DFT results

α-cristobalite SiO2(101) with 4.9 single silanols per nm², reaction O-Ti(C5H5)(NMe2)2* + O3 → O-Ti(NMe2)2(C5H5O3)* (oxidant's insertion; following O-H* + TiCp(NMe2)3 → O-Ti(C5H5)(NMe2)2* + HNMe2; the grafted Ti is bonded to one O of the surface), 1.63 nm² cell | r2SCAN+rVV10 (remark: not checked against measurements; a higher saddle may lie on the way; an electron probably moves on adsorption; one determinant describes ozone poorly; the surface has already gained unpaired spins) | surface reaction barrier from the adsorbed reactant, E_act: 0.84 eV